Calculated properties

formula & system & functional & remark & net Ru growth per cycle (100 °C) [atoms/nm²] & net Ru growth per cycle (200 °C) [atoms/nm²] \\
\hline
thermal ALD of Ru on Ru(0001) from Ru(EtCp)(dmpd), then NH3, then H2 & doses: 10 Pa for 2 s then 100 Pa for 10 s then 100 Pa for 10 s, with 5 s purges, dmpd: 2,4-dimethylpentadienyl & a mean-field microkinetic model on r²SCAN+rVV10//rev-vdW-DF2 (worse than guessing on published processes) & this model missed its lab check; the model has no sink for the precursor's carbon, so any that stays limits growth; no growth of Ru, with solid C favoured; that may be false, as this functional puts deposition too far uphill & 0.00 & 0.00 \\